First-principles data

CaGaAsO (P63mc), +2.25% shear strain between [0001] and [1-100] by DFT-LDA -> hole mass (harmonic mean over directions) 0.194 m_e
monoclinic SnC2O4 (C2/c, monoclinic) by rev-vdW-DF2 (remark: doubtful) -> hole mass (harmonic mean over directions) 1.414 m_e
rhombohedral Ni3ZnO7 (R-3, rhombohedral), -1% biaxial strain in the (0001) plane by r2SCAN meta-GGA (remark: doubtful) -> hole mass (harmonic mean over directions) 6.097 m_e
monoclinic C2H4N2S2 (P21/c, monoclinic) by rVV10 (remark: doubtful) -> hole mass (harmonic mean over directions) 2.476 m_e
tetragonal Sc2S2Te (I4/mmm, tetragonal) by r²SCAN+rVV10 -> hole mass (harmonic mean over directions) 0.417 m_e
AgSb2BiSe6, freestanding sheet by DFT (PBEsol) -> hole mass (harmonic mean over directions) 0.178 m_e
orthorhombic Sr2CrF6 (Cmce, orthorhombic) by DFT (PBEsol) (remark: doubtful) -> hole mass (harmonic mean over directions) 8.126 m_e
orthorhombic Ba2Lu2Se5 (Ima2, orthorhombic) by r2SCAN meta-GGA -> hole mass (harmonic mean over directions) 0.438 m_e